Computed values

## zincblende SiGe, Mnᵢ center, atomically ordered alloy, minimum-energy site along the migration pathway
r2SCAN meta-GGA results
remark: not checked against measurements
charge-state +1 relaxation volume, Fermi level pinned to the valence band edge: 8.6 Å3
relaxation volume of the defect with charge +1, electron chemical potential at the CBM: 5.8 Å3

## zinc blende AlN with Sc on 66.7% of the cation sites, stress-free, one quasi-random Sc32Al16N48 cell
r²SCAN+rVV10 results
remark: not checked against measurements
energy relative to the rock salt phase: 339.6 meV per formula unit

## clean Cu(111), bis(ethylcyclopentadienyl)ruthenium adsorbed on a full inhibitor layer of 2,2,6,6-tetramethyl-3,5-heptanedione (enol) (bound by Hthd → C11H19O2* + ½ H2; 1.3 per nm²), lateral cell area: 1.48 nm²
r²SCAN+rVV10 results
remark: not checked against measurements; the inhibitors move aside, over an unknown barrier
adsorption energy of the intact molecule, negative when bound: -0.76 eV

## amorphous In-Ga-Zn-O (In:Ga:Zn = 10:1:1), O atom (bonded to 3 In and 1 Zn at 1.99 to 2.28 Å) (the lower in coupling of 2 such), undefected host, quenched structure no. 2
HSE06 on r²SCAN geometries results
remark: such values missed their lab check; a learned potential made the glass
NQCC C_Q for ¹⁷O: -1.40 MHz